Simulation summary

According to MACE-MPA-0 (machine-learned potential), Hf2Zr2N3 (I4/mmm) has a bulk modulus B of 220 GPa.
At the PBEsol level, BaNi2Si (Pmmn) shows a bulk modulus B of 70 GPa.
According to HSE06, the lanthanum gold nitride LaAuN (P4/nmm, #129) has a bulk modulus B of 114 GPa.
At the rVV10 level, TiPtS$_{2}$Se$_{2}$ (P-3m1, #164) shows a bulk modulus B of 45 GPa.
At the r²SCAN level, Mg$_{2}$NiAg intermetallic (Fm-3m, #225) shows a bulk modulus B of 84 GPa.
At the PBEsol level, Y4C2SbP (P-6m2) shows a bulk modulus B of 94 GPa.
According to r²SCAN, NaPtAgGe2 (I-4m2) has a bulk modulus B of 75 GPa.
At the SevenNet-0 (machine-learned potential) level, Li$_{2}$CdSnSe$_{2}$Te$_{2}$ (C2, #5) shows a bulk modulus B of 24 GPa.
According to PBEsol, the magnesium beryllium selenide Mg$_{3}$BeSe$_{4}$ (P-43m, #215) has a bulk modulus B of 54 GPa.
At the PET-OMat-S (machine-learned potential) level, ZrRuSn intermetallic (P-62m, #189) shows a bulk modulus B of 147 GPa.
According to GFN1-xTB (tight binding), Al$_{8}$NP$_{7}$ (P-4m2, #115) has a bulk modulus B of 71 GPa.
At the HSE06 level, Sc$_{2}$HfGa intermetallic (P4/mmm, #123) shows a bulk modulus B of 83 GPa.